DFT results

When Rh(100) with adsorbed CCCHO is calculated with RPBE//rev-vdW-DF2 (remark: the same calculation in rev-vdW-DF2 missed its lab check), the ΔE_form with CH4, H2O and H2 gases as the energy reference is 4.96 eV.
We ran HSE06 on a Ge vacancy near the interface of GeO2 on Ge(001) (2.1 Å into the Ge from interface 1, at a site bonded to 4 Ge, Fermi level at the VBM of Ge, against Ge) (remark: one site in one model; includes a wider rearrangement of the stack; its rebonding leaves an atom further out short of a bond; not converged with the cell's size; not checked against measurements) and found that its formation energy (q = -4) is 4.48 eV.
We ran RPBE//rev-vdW-DF2 on Al(C2H5) adsorbed on η2-CuAl(001) terminated by Al and Cu (axes b < c < a) (remark: the same calculation in rev-vdW-DF2 missed its lab check) and found that its energy of formation from Al(s), CH4(g) and H2(g) is 1.43 eV.
We ran HISS on Zn-on-Hf substitutional defect near the amorphous HfO2/amorphous InGaZn4O7 heterointerface (located 1.0 Å from interface 2 within amorphous HfO2, 7 O nearest neighbours, EF at VBM(a-InGaZn4O7), μ referenced to hcp Zn, hcp Hf) (remark: one site in one model; includes a wider rearrangement of the stack; a hybrid's energy for a metal is a doubtful reference; not checked against measurements) and found that its formation energy (q = +1) is 8.02 eV.